Computed values

DFT (PBEsol) gives MgCdZn5Se7 (R3m) (remark: without LO-TO splitting) a highest phonon wavenumber at q = 0 (without LO–TO splitting) of 324 1/cm.